gas-phase ligand exchange Co(tmeda)Cl2 + Al(CH3)3 → Co(tmeda)(CH3)Cl + Al(CH3)2Cl, tmeda: tetramethylethylenediamine by ωB97X-D3(BJ) -> Co-Cl distance (reacting bond in the first reactant) 2.21 Å, Co-Cl Mayer bond order (reacting bond in the first reactant) 0.85, Hirshfeld charge on the Co in the first reactant 0.26 e, Al-C distance (reacting bond in the second reactant) 1.96 Å, Al-C Mayer bond order (reacting bond in the second reactant) 1.05, Hirshfeld charge on the Al in the second reactant 0.59 e
interstitial H in amorphous In2O3 (in cells of 150 atoms), sample #5 (150 atoms), Fermi level at the CBM, relative to ½H2 by HSE06 (remark: a learned potential made the glass; the activation energy is too high, to judge by measurements on In-Ga-Zn oxides) -> lowest formation energy plus long-range migration barrier (charge +1) -0.28 eV
a regular Si-Si bond with added OH near the interface of SiO2 on Si0.75Ge0.25(001) strained to Si, 1.6 Å into the Si0.75Ge0.25 from interface 1 by TASK (remark: one site in one model; shallow levels aren't counted; a lower structure may be missing; its depth differs with its charge) -> stable charge with the Fermi level at the VBM of Si0.75Ge0.25 1 e, stable charge with the Fermi level at the CBM of Si0.75Ge0.25 -1 e
OH-terminated m-ZrO2(-111) (4.5 bridging OH nm⁻²), C atom (bonded to 3 H and C) of intact adsorbed Si(nPr)Cl3, adsorption density 0.75 nm⁻² by PBEsol ΔSCF on r2SCAN+rVV10 geometries (remark: its lab check passed, but had no case like this; partly dissociated, with a bond stretched by over 18%; at best metastable, as a reacted form is lower; a bond of the surface opens) -> core-level C 1s binding energy (from the vacuum level of the adsorbate-free surface, calibrated to one measured line) 289.33 eV
bond-breaking step HCOOH* → HCO* + OH* on Mo(110) with a pre-adsorbed (Cp) layer of 2.3 nm⁻², in-plane cell area 1.75 nm² by rev-vdW-DF2 (remark: this method missed its lab check on clean surfaces' barriers) -> activation barrier from the adsorbed reactant 0.18 eV, reverse activation barrier from the separately adsorbed products 1.47 eV
α-quartz SiO2, Hg(Si), charge +1, spin 3/2, about C1 symmetry, nucleus: Si with 4 O at 1.59 to 1.67 Å, 1.67 Å from the atom with the most spin by PBEsol on HSE06 geometries (remark: a lower, rearranged state exists; the ground state is unsure) -> net spin on the atom (in its Voronoi cell) -0.006 electrons
dissociative ionization of gaseous Cr(CO)5(NH3) to Cr(CO)4(NH3)⁺ + CO + 2e⁻ by electron impact by PBE0-D3(BJ)//ωB97X-D3(BJ) (remark: not checked against measurements; the double hybrid and the other functionals disagree; a ground state's spin is unsure) -> thermochemical threshold energy at 0 K 8.48 eV
Sb-substituted Ge dangling-bond site (two Ge and one O back-bonds) near the HfO2/Ge(001) interface, 0.3 Å into the germanium from its lower (001) interface with HfO2 (interface 2) by TASK (remark: one site in one model; the same calculation in HSE06 missed its lab check) -> transition level above valence band of Ge (0/-1) 0.60 eV